Q: What does r2SCAN+rVV10, against HSE06's band edges give for Se-site As (As(Se)) in zinc selenite in Pnma?
A: The acceptor CTL w.r.t. VBM is 2.15 eV and the trap depth of the deepest defect level, relative to the nearest band edge is 2.15 eV.

Task: estimate the r2SCAN, against HSE06's band edges result for Mg-site Li (Li(Mg)) in Mg3B2N4 in P2/c.
Answer: acceptor CTL w.r.t. VBM 1.64 eV and trap depth of the deepest defect level, relative to the nearest band edge 1.64 eV

Q: What does r2SCAN+rVV10, against HSE06's band edges give for P on S's site in CdZn3S4 in Pmn21?
A: The acceptor CTL w.r.t. VBM is 0.99 eV, the trap depth of the deepest defect level, relative to the nearest band edge is 0.99 eV, the acceptor PL peak energy is 1.71 eV and the defect capture barrier E_b (classical) is 2.07 eV.

Q: What does a hydrogen-like model (on r2SCAN's band mass) give for Li on Mg's site in MgWN2 in P63/mmc (remark: a hydrogen-like estimate)?
A: The acceptor CTL w.r.t. VBM is 0.03 eV and the trap depth of the deepest defect level, relative to the nearest band edge is 0.03 eV.

Q: What does r2SCAN, against HSE06's band edges give for Na on Zn's site in CsLaZnTe3 in Cmcm?
A: The acceptor CTL w.r.t. VBM is 0.30 eV and the trap depth of the deepest defect level, relative to the nearest band edge is 0.30 eV.

Task: estimate the r2SCAN+rVV10, against HSE06's band edges result for an interstitial H atom (H(i)) in ordered W0.5Mo0.5S2 in P-6m2.
Answer: acceptor CTL w.r.t. VBM 0.92 eV and trap depth of the deepest defect level, relative to the nearest band edge 0.47 eV

Task: estimate the r2SCAN, against HSE06's band edges result for Li on Zn's site in Cs8Zn11GeS16 in P1.
Answer: acceptor CTL w.r.t. VBM 1.05 eV and trap depth of the deepest defect level, relative to the nearest band edge 1.05 eV

Q: What does r2SCAN+rVV10, against HSE06's band edges give for Al-site Be (Be(Al)) in IrAlI2Br4 in P-1?
A: The acceptor CTL w.r.t. VBM is 1.28 eV and the trap depth of the deepest defect level, relative to the nearest band edge is 1.28 eV.

Q: What does r2SCAN, against HSE06's band edges give for an interstitial F atom (F(i)) in ordered Mg0.75Cd0.25O in I4/mmm?
A: The acceptor CTL w.r.t. VBM is 0.98 eV and the trap depth of the deepest defect level, relative to the nearest band edge is 0.98 eV.

Task: estimate the a hydrogen-like model (on r2SCAN's band mass) result for Fe on Co's site in ScHf2TaCo4Sb4 in P-42m (remark: a hydrogen-like estimate).
Answer: acceptor CTL w.r.t. VBM 0.02 eV and trap depth of the deepest defect level, relative to the nearest band edge 0.02 eV

Q: What does r2SCAN+rVV10, against HSE06's band edges give for O-site N (N(O)) in ordered Sn1.5Ge0.5O3 in R3?
A: The acceptor CTL w.r.t. VBM is 0.75 eV and the deepest-level depth for N is 0.75 eV.

Task: estimate the r2SCAN+rVV10, against HSE06's band edges result for Ag-site Pd (Pd(Ag)) in Ag3Cs3Sb2 in R-3m.
Answer: acceptor CTL w.r.t. VBM 0.95 eV, trap depth of the deepest defect level, relative to the nearest band edge 0.83 eV, acceptor PL peak energy 0.53 eV and defect capture barrier E_b (classical) 0.24 eV